{"formula": "Pd3Ti2", "sg": "C2/m, No. 12", "xc": "r2SCAN", "mean bond length between the Pd site and its 12 nearest neighbours [Å]": 2.787}
{"formula": "Pd5Sn", "sg": "C2/m, No. 12", "xc": "r2SCAN", "mean bond length between the Pd site and its 12 nearest neighbours [Å]": 2.805}